crystal & space group & system & theory & remark & result \\
\hline
Zr$_4$Pt$_2$Pd$_2$Al$_3$Ga & Imm2, #44 & - & r2SCAN meta-GGA & - & density of states within about 0.4 eV of the Fermi energy 0.599 states/eV per atom; ΔE$_{mix}$ vs. P$\bar{6}$m2 Zr$_2$PtPdGa$_2$ and P$\bar{6}$m2 Zr$_2$PtPdAl$_2$ 1.772 meV per atom \\
ScPd$_5$In$_2$ & I4/mmm, #139 & neutral V$_\text{Sc}$ defect, supercell size: 32 atoms & HSE06 hybrid DFT & - & density of states within about 0.4 eV of the Fermi energy 0.326 states/eV per atom \\
YNbSi & P4/nmm & Ta substituting for Nb, 1 in 8 & HSE06 hybrid DFT & - & substitutional energy 0.12 eV \\
Cd$_4$ZnSeTe$_4$ & I$\bar{4}$m2, #119 & - & Stillinger-Weber (force field) & without LO-TO splitting & highest Γ-point phonon frequency 260 cm-1 \\
NbMo$_3$Se$_7$Te & P1, #1 & Sc$_\text{Mo}$ defect (next to 5 Se and 1 Te), 1 of 6 replaced & r²SCAN+D3(BJ) & - & substitutional energy -0.38 eV \\
LaNiCuSi$_2$ & - & (100) film, ~8 Å thick, indexed on the ordered crystal's axes, outermost Cu replaced by Zn & r2SCAN meta-GGA & - & work function Φ 3.91 eV \\
TiPt$_4$S$_{10}$ & P$\bar{3}$m1, #164 & - & r²SCAN+D3(BJ) & - & length of lattice vector a 3.524 angstrom; c 26.33 angstrom \\
Au4Ag7Sb & C2/m & neutral N interstitial, 36-atom cell & r2SCAN meta-GGA & - & density of states within about 0.4 eV of the Fermi energy 0.251 states/eV per atom \\